{"formula": "GeSiO4", "sg": "F-43m", "xc": "DFT-PBEsol", "energy of formation [eV/atom]": -2.2}
{"formula": "rhombohedral GeO₃Pb", "sg": "R32, No. 155", "xc": "MACE-MPA-0 (machine-learned potential)", "energy of formation [eV/atom]": -1.3}
{"formula": "tetragonal B₁₂LaPb", "sg": "P4/mmm, No. 123", "xc": "DFT-PBEsol", "energy of formation [eV/atom]": -0.2}
{"formula": "Nb3Zn", "sg": "Pmm2", "xc": "DFT-PBEsol", "energy of formation [eV/atom]": 0.1}
{"formula": "cubic HfNbO₆PbSr", "sg": "F4̄3m, No. 216", "xc": "MACE-MPA-0 (machine-learned potential)", "energy of formation [eV/atom]": -2.8}
{"formula": "hexagonal PTa", "sg": "P6̄m2, No. 187", "xc": "DFT-PBE", "remark": "doubtful: it includes the strain energy of another functional's geometry", "energy of formation [eV/atom]": -0.9}
{"formula": "AgSbS2", "sg": "R-3m", "xc": "SCAN", "remark": "doubtful: it includes the strain energy of another functional's geometry", "energy of formation [eV/atom]": -0.2, "observed": "AgSbS2 (phase not stated): formation enthalpy = -103 kJ/mol (298 K, EMF)"}
{"formula": "cubic Ba₂O₆PSb", "sg": "Fm3̄m, No. 225", "xc": "PBE+D3", "energy of formation [eV/atom]": -2.1}
{"formula": "tetragonal HfO₄V", "sg": "P4̄m2, No. 115", "xc": "DFT-PBE", "remark": "doubtful: it includes the strain energy of another functional's geometry", "energy of formation [eV/atom]": -2.7}
{"formula": "VN", "sg": "Fm-3m", "xc": "DFT-PBEsol", "energy of formation [eV/atom]": -1.2, "observed": "formation enthalpy = -52 kcal/mol (298 K)"}
{"formula": "Ta4AlGeC2", "sg": "P-6m2", "xc": "PET-OMat-S (machine-learned potential)", "energy of formation [eV/atom]": -0.5}
{"formula": "Ho2MnCo2Al", "sg": "Amm2", "xc": "DFT-PBE", "energy of formation [eV/atom]": -0.2}
{"formula": "rhombohedral Cd₂S₃Se₂Zn₃", "sg": "R3m, No. 160", "xc": "DFT (LDA)", "remark": "doubtful: it includes the strain energy of another functional's geometry", "energy of formation [eV/atom]": -0.7}
{"formula": "MgGeO2", "sg": "Cmc21", "xc": "DFT-PBEsol", "energy of formation [eV/atom]": -1.8}
{"formula": "In3GaN4", "sg": "P3m1", "xc": "MACE-MPA-0+D3(BJ) (machine-learned potential)", "energy of formation [eV/atom]": -0.1}
{"formula": "10H-ZnS", "sg": "P63mc", "case": "started as P63mc (form 1)", "xc": "RPBE", "remark": "doubtful: it includes the strain energy of another functional's geometry", "energy of formation [eV/atom]": -0.8, "observed": "ZnS (phase not stated): formation enthalpy = -48.5 kcal/mol (298 K)"}
{"formula": "IrNiCu2", "sg": "Cm", "xc": "DFT-r2SCAN", "remark": "doubtful: it includes the strain energy of another functional's geometry", "energy of formation [eV/atom]": 0.1}
{"formula": "rhombohedral AgCl₂Cu", "sg": "R3̄m, No. 166", "xc": "DFT-PBE", "energy of formation [eV/atom]": -0.3}
{"formula": "monoclinic K₂P₄S₇", "sg": "C2/c, No. 15", "xc": "PET-OMAD-S (machine-learned potential)", "energy of formation [eV/atom]": -0.5}
{"formula": "rhombohedral GeSb₂SnTe₅", "sg": "R3m, No. 160", "xc": "optB88-vdW", "energy of formation [eV/atom]": -0.1}
{"formula": "orthorhombic Ga₄In₄SSe₆Te", "sg": "Amm2, No. 38", "xc": "PET-MAD-S 1.6 (machine-learned potential)", "energy of formation [eV/atom]": -0.6}
{"formula": "Y2Sc2InN5", "sg": "R3m", "xc": "AM05", "energy of formation [eV/atom]": -1.6}
{"formula": "orthorhombic ordered PbS₀.₅Se₀.₅", "sg": "Amm2, No. 38", "xc": "rev-vdW-DF2", "energy of formation [eV/atom]": -0.6}
{"formula": "orthorhombic GeSiTaTi", "sg": "Pmmm, No. 47", "xc": "AM05", "remark": "doubtful: it includes the strain energy of another functional's geometry", "energy of formation [eV/atom]": -0.4}